DFT results

Within r²SCAN, Tm2Cu2In in P4/mbm is found to have an In quadrupolar coupling constant C_Q (absolute value) of 185 MHz and a highest zero-field quadrupole resonance frequency of the In nuclei of 30.9 MHz.
YRh2In in P4/mmm was studied in r²SCAN, where its In quadrupolar coupling constant C_Q (absolute value) equals 89.6 MHz and its highest zero-field quadrupole resonance frequency of the In nuclei equals 14.9 MHz.
LaRh3BAs in #63 was studied in r²SCAN, where its B quadrupolar coupling constant C_Q (absolute value) equals 0.524 MHz, its highest zero-field quadrupole resonance frequency of the B nuclei equals 0.270 MHz, its electric field gradient V_zz at As equals -11.1 ×10²¹ V/m², its EFG asymmetry parameter η at the As site equals 0.51, its As quadrupolar coupling constant C_Q (absolute value) equals 83.7 MHz and its highest zero-field quadrupole resonance frequency of the As nuclei equals 43.7 MHz.
Ti2CuGa2 in #127 was studied in r²SCAN, where its Cu quadrupolar coupling constant C_Q (absolute value) equals 10.2 MHz, its highest zero-field quadrupole resonance frequency of the Cu nuclei equals 5.09 MHz, its electric field gradient V_zz at Ga equals -5.51 ×10²¹ V/m², its EFG asymmetry parameter η at the Ga site equals 0.08, its Ga quadrupolar coupling constant C_Q (absolute value) equals 22.8 MHz and its highest zero-field quadrupole resonance frequency of the Ga nuclei equals 11.4 MHz.
Within r²SCAN, TiCuAl in #63 is found to have a Cu quadrupolar coupling constant C_Q (absolute value) of 1.64 MHz, a highest zero-field quadrupole resonance frequency of the Cu nuclei of 0.865 MHz, an electric field gradient V_zz at Al of -1.89 ×10²¹ V/m², an EFG asymmetry parameter η at the Al site of 0.51, an Al quadrupolar coupling constant C_Q (absolute value) of 6.70 MHz and a highest zero-field quadrupole resonance frequency of the Al nuclei of 1.92 MHz.
Within r²SCAN, ScPd2Zn10 in #69 is found to have a Pd quadrupolar coupling constant C_Q (absolute value) of 105 MHz and a highest zero-field quadrupole resonance frequency of the Pd nuclei of 29.3 MHz.
Within r2SCAN+rVV10, CsNa2PS4 in I-42m is found to have a Na quadrupolar coupling constant C_Q (absolute value) of 2.86 MHz, a highest zero-field quadrupole resonance frequency of the Na nuclei of 1.43 MHz, an electric field gradient V_zz at P of 0.157 ×10²¹ V/m², an EFG asymmetry parameter η at the P site of 0.00, an electric field gradient V_zz at S of 19.4 ×10²¹ V/m² and an EFG asymmetry parameter η at the S site of 0.07.
Within r²SCAN, ZnBeSe2 in Pmc21 is found to have a Be quadrupolar coupling constant C_Q (absolute value) of 0.075 MHz and a highest zero-field quadrupole resonance frequency of the Be nuclei of 0.041 MHz.
CuInZrSe2S in #63 was studied in r²SCAN, where its In quadrupolar coupling constant C_Q (absolute value) equals 20.1 MHz, its highest zero-field quadrupole resonance frequency of the In nuclei equals 3.29 MHz, its electric field gradient V_zz at Zr equals -2.26 ×10²¹ V/m², its EFG asymmetry parameter η at the Zr site equals 0.38, its Zr quadrupolar coupling constant C_Q (absolute value) equals 9.63 MHz and its highest zero-field quadrupole resonance frequency of the Zr nuclei equals 2.81 MHz.
Cr3Ni2N in #213 was studied in r²SCAN, where its Ni quadrupolar coupling constant C_Q (absolute value) equals 7.25 MHz, its highest zero-field quadrupole resonance frequency of the Ni nuclei equals 3.68 MHz, its electric field gradient V_zz at N equals -0.89 ×10²¹ V/m², its EFG asymmetry parameter η at the N site equals 0.04, its N quadrupolar coupling constant C_Q (absolute value) equals 0.439 MHz and its highest zero-field quadrupole resonance frequency of the N nuclei equals 0.334 MHz.
Ba2PdAgAl6 in R-3m was studied in r²SCAN, where its Al quadrupolar coupling constant C_Q (absolute value) equals 8.87 MHz and its highest zero-field quadrupole resonance frequency of the Al nuclei equals 2.53 MHz.
Zr8ON2 in #12 was studied in r²SCAN, where its N quadrupolar coupling constant C_Q (absolute value) equals 1.20 MHz and its highest zero-field quadrupole resonance frequency of the N nuclei equals 1.01 MHz.
SrScBS4 in #11 was studied in r²SCAN, where its Sc quadrupolar coupling constant C_Q (absolute value) equals 17.4 MHz, its highest zero-field quadrupole resonance frequency of the Sc nuclei equals 3.48 MHz, its electric field gradient V_zz at B equals 0.24 ×10²¹ V/m², its EFG asymmetry parameter η at the B site equals 0.56, its B quadrupolar coupling constant C_Q (absolute value) equals 0.240 MHz and its highest zero-field quadrupole resonance frequency of the B nuclei equals 0.126 MHz.
Ag2CdSiO4 in I-4 was studied in r²SCAN, where its O quadrupolar coupling constant C_Q (absolute value) equals 2.21 MHz and its highest zero-field quadrupole resonance frequency of the O nuclei equals 0.608 MHz.
Within r²SCAN, Ca(OH)Br (calcium hydroxybromide) in #186 is found to have an O quadrupolar coupling constant C_Q (absolute value) of 7.21 MHz, a highest zero-field quadrupole resonance frequency of the O nuclei of 2.16 MHz, an electric field gradient V_zz at H of 4.25 ×10²¹ V/m², an EFG asymmetry parameter η at the H site of 0.00, a H quadrupolar coupling constant C_Q (absolute value) of 0.294 MHz and a highest zero-field quadrupole resonance frequency of the H nuclei of 0.220 MHz.
La2Pd4CuSi3 in #115 was studied in r²SCAN, where its Cu quadrupolar coupling constant C_Q (absolute value) equals 23.8 MHz and its highest zero-field quadrupole resonance frequency of the Cu nuclei equals 11.9 MHz.
BaGaAs in #12 was studied in r2SCAN+rVV10, where its Ga quadrupolar coupling constant C_Q (absolute value) equals 18.8 MHz, its highest zero-field quadrupole resonance frequency of the Ga nuclei equals 10.2 MHz, its electric field gradient V_zz at As equals 9.56 ×10²¹ V/m², its EFG asymmetry parameter η at the As site equals 0.76, its As quadrupolar coupling constant C_Q (absolute value) equals 71.9 MHz and its highest zero-field quadrupole resonance frequency of the As nuclei equals 39.3 MHz.
Within r²SCAN, NaAlTa(PO4)3 in #161 is found to have an Al quadrupolar coupling constant C_Q (absolute value) of 0.219 MHz, a highest zero-field quadrupole resonance frequency of the Al nuclei of 0.066 MHz, an electric field gradient V_zz at Ta of 0.68 ×10²¹ V/m², an EFG asymmetry parameter η at the Ta site of 0.00, a Ta quadrupolar coupling constant C_Q (absolute value) of 52.2 MHz and a highest zero-field quadrupole resonance frequency of the Ta nuclei of 11.2 MHz.
ScZrZn17 in #160 was studied in r²SCAN, where its Zr quadrupolar coupling constant C_Q (absolute value) equals 2.39 MHz and its highest zero-field quadrupole resonance frequency of the Zr nuclei equals 0.716 MHz.
Within r2SCAN+U, Ba2CuZnFe2F14 in #15 is found to have a Cu quadrupolar coupling constant C_Q (absolute value) of 126 MHz, a highest zero-field quadrupole resonance frequency of the Cu nuclei of 64.7 MHz, an electric field gradient V_zz at Zn of 3.87 ×10²¹ V/m², an EFG asymmetry parameter η at the Zn site of 0.49, a Zn quadrupolar coupling constant C_Q (absolute value) of 11.4 MHz and a highest zero-field quadrupole resonance frequency of the Zn nuclei of 3.28 MHz.
Within r²SCAN, Ca2Ni3Ga4 in #69 is found to have a Ga quadrupolar coupling constant C_Q (absolute value) of 23.4 MHz and a highest zero-field quadrupole resonance frequency of the Ga nuclei of 11.7 MHz.
BaPdH4 in #63 was studied in r²SCAN, where its Pd quadrupolar coupling constant C_Q (absolute value) equals 82.5 MHz and its highest zero-field quadrupole resonance frequency of the Pd nuclei equals 22.9 MHz.
Within r²SCAN, ScHf3Zr2N6 in #12 is found to have a Zr quadrupolar coupling constant C_Q (absolute value) of 3.14 MHz and a highest zero-field quadrupole resonance frequency of the Zr nuclei of 0.919 MHz.
Within r²SCAN, K2Na2IO6 in C2/m is found to have a Na quadrupolar coupling constant C_Q (absolute value) of 3.69 MHz, a highest zero-field quadrupole resonance frequency of the Na nuclei of 1.85 MHz, an electric field gradient V_zz at I of -7.74 ×10²¹ V/m², an EFG asymmetry parameter η at the I site of 0.10, an I quadrupolar coupling constant C_Q (absolute value) of 129 MHz and a highest zero-field quadrupole resonance frequency of the I nuclei of 38.6 MHz.
CuBe2Cl6 in C2/c was studied in r2SCAN+U+rVV10, where its Be quadrupolar coupling constant C_Q (absolute value) equals 0.082 MHz and its highest zero-field quadrupole resonance frequency of the Be nuclei equals 0.047 MHz.
ThH2Cl2 in #166 was studied in r2SCAN+rVV10, where its H quadrupolar coupling constant C_Q (absolute value) equals 0.039 MHz, its highest zero-field quadrupole resonance frequency of the H nuclei equals 0.029 MHz, its electric field gradient V_zz at Cl equals -0.132 ×10²¹ V/m², its EFG asymmetry parameter η at the Cl site equals 0.00, its Cl quadrupolar coupling constant C_Q (absolute value) equals 0.260 MHz and its highest zero-field quadrupole resonance frequency of the Cl nuclei equals 0.130 MHz.
Within r²SCAN, BaCo2Ge2 in #139 is found to have a Co quadrupolar coupling constant C_Q (absolute value) of 15.7 MHz, a highest zero-field quadrupole resonance frequency of the Co nuclei of 3.37 MHz, an electric field gradient V_zz at Ge of 8.22 ×10²¹ V/m², an EFG asymmetry parameter η at the Ge site of 0.21, a Ge quadrupolar coupling constant C_Q (absolute value) of 39.0 MHz and a highest zero-field quadrupole resonance frequency of the Ge nuclei of 6.47 MHz.
Within r²SCAN, SrCuZn2Ga in Imm2 is found to have a Cu quadrupolar coupling constant C_Q (absolute value) of 8.30 MHz, a highest zero-field quadrupole resonance frequency of the Cu nuclei of 4.15 MHz, an electric field gradient V_zz at Ga of 2.91 ×10²¹ V/m², an EFG asymmetry parameter η at the Ga site of 0.93, a Ga quadrupolar coupling constant C_Q (absolute value) of 12.0 MHz and a highest zero-field quadrupole resonance frequency of the Ga nuclei of 6.82 MHz.
Within r²SCAN, LiPaNpO6 in #163 is found to have an O quadrupolar coupling constant C_Q (absolute value) of 1.78 MHz and a highest zero-field quadrupole resonance frequency of the O nuclei of 0.502 MHz.
CsHgI in P-3m1 was studied in r2SCAN+rVV10, where its I quadrupolar coupling constant C_Q (absolute value) equals 35.7 MHz and its highest zero-field quadrupole resonance frequency of the I nuclei equals 10.7 MHz.
Within r2SCAN+rVV10, K3GdAs2S8 in #15 is found to have an As quadrupolar coupling constant C_Q (absolute value) of 30.8 MHz and a highest zero-field quadrupole resonance frequency of the As nuclei of 15.4 MHz.
Within r²SCAN, Nb6CoRu in Pm-3 is found to have a Co quadrupolar coupling constant C_Q (absolute value) of 6.09 MHz and a highest zero-field quadrupole resonance frequency of the Co nuclei of 1.27 MHz.